DFT results

Calculations on Au4 Ca1 Mg2 Zn1 [R-3m, #166] with r2SCAN yield a mean Bader basin volume (Ca) of 13.8 Å³, a mean Bader basin volume (Mg) of 6.1 Å³, a mean Bader basin volume (Au) of 28.9 Å³ and a mean Bader basin volume (Zn) of 12.2 Å³.
With r2SCAN, we obtain for Cl1 H1 Yb1 [P4/nmm, #129] a mean Bader basin volume (Yb) of 15.5 Å³, a mean Bader basin volume (H) of 8.6 Å³ and a mean Bader basin volume (Cl) of 24.4 Å³.